## OH-terminated amorphous InGaZnO4 (6.9 OH nm⁻²), surface Ga atom (bonded to 3 O, and to O of the adsorbate; 1.3 Å below the adsorbate-free surface's top heavy atom) beside intact adsorbed hexafluoroacetylacetone (enol), areal coverage of 0.86 per square nanometer
r²SCAN ΔSCF on r²SCAN+rVV10 geometries results
remark: its lab check passed, but had no case like this; one small patch, and a learned potential made the glass; the surface is metastable, as it has a lower form; its calibration, in a metal, may not carry over; at best metastable, as a reacted form is lower; a bond of the surface opens
EB(Ga 2p3/2) (adsorbate-free surface E_vac = 0, calibrated to one experimental line): 1122.58 eV

## elementary step CHCCH* + O* → CHCC* + OH* on Mo(321)
rev-vdW-DF2 results
remark: this method missed its lab check
ΔE‡ from the separately adsorbed reactants: 1.38 eV

## α-cristobalite SiO2(101) with 2.4 OSiMe3 and 2.4 OH per nm², C atom (in C3H6O2; bonded to 2 O and C, and to C of the surface) of reacted EtCOOH (turned into C4H9O2 (with CH3 from the slab, on Si)), coverage 0.61 per nm²
r²SCAN ΔSCF on r²SCAN+rVV10 geometries results
remark: its lab check passed, but had no case like this; one of several forms of this termination; other products may be lower
EB(C 1s) (adsorbate-free surface E_vac = 0, calibrated to one experimental line): 292.60 eV

## nitrogen vacancy (V_N) in the vicinity of the Si4O5N2/Si(001) interface, at a depth of 1.7 Å in amorphous Si4O5N2 from interface 1, 3-fold coordinated by Si
r²SCAN results
remark: one site in one model; a lower state of another sort isn't counted; not converged with the cell's size; the same calculation in HSE06 missed its lab check
effective correlation energy U (negative for negative-U behavior), charge state 0: -0.84 eV

## interstitial Cu solute atom in hydrogenated amorphous silicon carbonitride SiCN:H (39% H), charge +2, Fermi level at the gap centre, ⟨lowest-energy site⟩ averaged over the simulation cells
DD-PBE0 on r²SCAN geometries results
remark: not checked against measurements; the glass is a bond-switching model; an electronic state is unsure; the glass settled further in some cells
formation energy with μ_Cu set to the energy of an isolated Cu atom: 1.26 eV

## cubic Ge (germanium) (space group Fd-3m), Bi on Ge's site at the intrinsic stacking fault on (111), in the q = +1 charge state
r²SCAN (VASP) results
remark: not checked against measurements
ΔE_seg (site adjacent to the fault plane, nearest position, negative = segregation favored): -0.078 eV

## the gas-phase reaction GeCp2 → GeCp + Cp
r²SCAN-D4//PBE0-D3(BJ) results
remark: not checked against measurements
bond dissociation enthalpy at 298 K: 258.2 kJ mol⁻¹

## the reaction CCHCHCCHC* → CHCCHCHC* + C* on Rh(111)
rev-vdW-DF2 results
remark: this method missed its lab check
activation energy from the adsorbed reactant: 1.34 eV

## the gas-phase dissociative electron attachment e⁻ + ReO3(OH) → ReO2(OH)⁻ + O
CCSD(T)//ωB97X-D3(BJ) results
remark: not checked against measurements; a large triples correction
thermochemical threshold at 0 K: 4.05 eV

## 5-layer stack of WSe2 in AbA BaB CbC BaB AbA stacking, anion positions in capital letters, lowest atomic plane first
optB86b-vdW results
remark: not checked against measurements
interlayer distance between the facing atomic planes of layers 1 and 2 from the bottom: 3.187 angstrom
interlayer distance between the facing atomic planes of layers 2 and 3 from the bottom: 3.199 angstrom
interlayer distance between the facing atomic planes of layers 3 and 4 from the bottom: 3.199 angstrom
interlayer distance between the facing atomic planes of layers 4 and 5 from the bottom: 3.187 angstrom

## aqueous GeH2(OH)-SiH3 + F⁻ reaction (Ge–Si cleavage, SiGe cluster model), 3 added explicit waters, c(etchant) = 1 mol/L, along the associative path
r²SCAN-D4/SMD//B3LYP-D4 results
remark: this method missed its lab check; no saddle was found, so a constrained structure stands in for it
Gibbs free energy of the first transition state (Ge-F bond formation) relative to the separated reactants at 25 °C: 63.1 kJ mol⁻¹
Gibbs free energy of TS2 (Ge–Si bond cleavage) relative to the separated reactants at 25 °C: 133.5 kJ mol⁻¹

## a free-standing (100) film of 6 cation layers cut from monoclinic (P21/c) HfO2, at +1.5% biaxial strain, bare
r²SCAN+rVV10 results
remark: not checked against measurements
average bond distance in metal layer 1 counting inward from the surface (mean of top and bottom): 2.076 angstrom
average bond distance in metal layer 2 counting inward from the surface (mean of top and bottom): 2.130 angstrom
average bond distance in metal layer 3 counting inward from the surface (mean of top and bottom): 2.135 angstrom

## hydroxylated α-Al2O3(0001) with 15.3 bridging OH/nm², reaction O-H* + GaEt3 → O-GaEt2* + C2H6 (first ligand exchange), lateral cell area of 1.37 nm²
r²SCAN+rVV10 results
Ga–O distance for the bond formed in the reaction, in the product: 1.87 angstrom

## an isolated pair of neutral Ba and W atoms, lowest electronic state found, spin-unrestricted
scalar-relativistic Hartree-Fock results
remark: unlike r2SCAN's
number of unpaired electrons (nα − nβ) at r = 0.4 Å: 2
number of unpaired electrons (nα − nβ) at r = 0.6 Å: 2
number of unpaired electrons (nα − nβ) at r = 0.7 Å: 4
number of unpaired electrons (nα − nβ) at r = 1.2 Å: 0.00
number of unpaired electrons (nα − nβ) at r = 1.5 Å: 2
number of unpaired electrons (nα − nβ) at r = 1.6 Å: 2

## amorphous indium gallium zinc oxide with an atomic ratio of In:Ga:Zn = 2:1:2, O atom (of a hydroxyl; neighbours Zn at 1.93 Å (which has 4 O), Zn at 2.07 Å (4 O), In at 2.43 Å (5 O); H at 0.979 Å; 0.98 Å from the defect) at interstitial H (charge +1; as a hydroxyl; nearest metals Zn at 2.4 Å, Zn at 2.5 Å, In at 2.8 Å, Ga at 3.0 Å and In at 3.1 Å), broadening = 1 eV, energy calibrated to expt. ZnO peak
r²SCAN with a full core hole results
remark: such values missed their lab check; a learned potential made the glass
O K-edge XANES onset energy at σ = 0.25 Mb: 533.55 eV
O K-edge XAS centroid (528–548 eV): 539.15 eV
O K-edge NEXAFS peak position (1st of 3): 536.8 eV
O K-edge NEXAFS peak energy (2nd peak out of 3): 538.0 eV
photon energy at the 3rd of 3 O K-edge absorption maxima: 543.8 eV

## diamond cubic silicon, B-Fe pair (B_Si–Fe_i), charge 0, spin 3/2, about C3v symmetry, nucleus: Si with 4 Si at 2.35 to 2.36 Å, 4.54 Å from the atom with the most spin, mean of 3 alike
DD-PBE0 on HSE06 geometries results
∫(ρ↑ − ρ↓) dV over the atom's Voronoi cell: 0.005 electrons